DFT results

Crystal & Space group & Case & Method & E$_{vac}$ − E$_{F}$ [eV] & expt. \\
\hline
La2Y3Pd2 & C2/m & (001) surface, ending in half a plane of Y over La & DFT (r2SCAN) & 3.0 & - \\
(100)-oriented YbSe$_{2}$ surface & P4/nmm, #129 & outermost layer a half layer of YbSe$_{2}$, subsurface YbSe$_{2}$ & DFT (r2SCAN) & 4.6 & - \\
(0001)-oriented NiAuIn$_{2}$ surface & P$\bar{3}$m1, #164 & outermost layer In, subsurface Ni & DFT (r2SCAN) & 4.0 & - \\
YScPt2Ga4 & Amm2 & (102) surface, ending in half a plane of Sc over Ga & DFT (r2SCAN) & 4.1 & - \\
(001)-oriented V$_{3}$CP surface & Cmcm, #63 & outermost layer V, subsurface C & DFT (r2SCAN) & 4.0 & - \\
(110)-oriented Mn$_{5}$Sn$_{7}$ surface & I4mm, #107 & outermost layer a half layer of Sn, subsurface Sn & DFT (r2SCAN) & 4.5 & - \\
(100)-oriented ScTiCu$_{4}$In$_{2}$ surface & P4/mmm, #123 & outermost layer ScCu$_{2}$In, subsurface TiCu$_{2}$In & DFT (r2SCAN) & 4.2 & - \\
Fe$_{3}$Al (triiron aluminide) & Fm$\bar{3}$m, #225 & (111) surface, outermost layer Fe, subsurface Al & DFT (r2SCAN) & 3.9 & - \\
(001)-oriented arsenopyrite-type RuSbS surface & - & outermost layer Sb, subsurface S & DFT (r2SCAN) & 4.7 & - \\
(10$\bar{1}$0)-oriented YHg$_{2}$ surface & P6/mmm, #191 & outermost layer Hg, subsurface Y & DFT (r2SCAN) & 3.3 & - \\
(131)-oriented Zr$_{3}$NiIr$_{2}$GaAl$_{2}$ surface & Amm2, #38 & outermost layer NiAl, subsurface Zr & DFT (r2SCAN) & 4.3 & - \\
(10$\bar{1}$1)-oriented CaCu5-type lanthanum pentanickel surface & P6/mmm, #191 & outermost layer LaNi$_{2}$, subsurface Ni & DFT (r2SCAN) & 3.2 & LaNi5 (phase not stated): work function 3.47 eV (1200 to 1450 K, thermionic, at maximum emission current, thermionic emission) \\
(001)-oriented UNi$_{2}$Ge$_{2}$ surface & I4/mmm, #139 & outermost layer U, subsurface Ge & DFT (r2SCAN) & 2.8 & - \\
(10$\bar{1}$1)-oriented Ho$_{2}$Zn$_{17}$ surface & R$\bar{3}$m, #166 & outermost layer 2 Zn, subsurface Ho & DFT (r2SCAN) & 4.0 & - \\
(112)-oriented AgCuZnSnTe$_{4}$ surface & I$\bar{4}$, #82 & outermost layer Te, subsurface Te and 2 Te & r2SCAN+rVV10 & 5.8 & - \\
(0001)-oriented ErPdZn surface & P$\bar{6}$2m, #189 & outermost layer Pd$_{2}$Zn$_{3}$, subsurface Er$_{3}$Pd & DFT (r2SCAN) & 4.1 & - \\